DFT results

Q: What does DFT-r2SCAN give for magnesium-site lithium (next to 12 Mg) in Mg₁₄CuBi [P6̄m2] (on 1 of 28 sublattice sites)?
A: The N(E) within ~0.4 eV of E_F is 0.376 states/eV per atom.

Task: estimate the optPBE-vdW result for cobalt-site rhenium in CsCl-type CoGa (on 1 of 16 sublattice sites).
Answer: N(E) within ~0.4 eV of E_F 0.543 states/eV per atom

Task: estimate the HISS result for Cd substituting for Al (12-fold site) in Co5Al6 [C2/m] (1 in 18).
Answer: N(E) within ~0.4 eV of E_F 0.236 states/eV per atom

Task: estimate the DFT-PBEsol result for VPd₂NiGe₂ [P2₁/m].
Answer: N(E) within ~0.4 eV of E_F 0.614 states/eV per atom

Task: estimate the MS1 result for TaFe₂Sn [Fm3̄m] (remark: not the ground state).
Answer: N(E) within ~0.4 eV of E_F 0.843 states/eV per atom, spin polarization near the Fermi level 25.07 % and maximum local spin moment 0.762 Bohr magnetons

Task: estimate the DFT-r2SCAN result for a neutral silicon monovacancy in SrPd₂GaSi [P4/nmm] (40-atom simulation cell).
Answer: N(E) within ~0.4 eV of E_F 0.490 states/eV per atom

Task: estimate the DFT-PBEsol result for niobium-site zirconium (site 3 of 5) in Nb₁₄VSn [P4/mmm] (on 1 of 28 sublattice sites).
Answer: N(E) within ~0.4 eV of E_F 1.160 states/eV per atom

Task: estimate the rMS-RPBEl result for Ti₆Pb₂O [P3̄m1].
Answer: N(E) within ~0.4 eV of E_F 0.983 states/eV per atom

Task: estimate the DFT-HSE06 result for cobalt-site iron in CoAl₅ [I4/mcm] (on 1 of 4 sublattice sites).
Answer: N(E) within ~0.4 eV of E_F 0.275 states/eV per atom

Task: estimate the HISS result for a neutral C interstitial in V4C3 [Cmmm] (28-atom cell).
Answer: N(E) within ~0.4 eV of E_F 0.381 states/eV per atom

Task: estimate the DFT-PBEsol result for BaRh₂Zn₂ [I4/mmm].
Answer: N(E) within ~0.4 eV of E_F 0.593 states/eV per atom

Task: estimate the optB88-vdW result for a neutral oxygen monovacancy (site 2 of 2) in LiRuO₃ [C2/m] (30-atom simulation cell).
Answer: N(E) within ~0.4 eV of E_F 0.478 states/eV per atom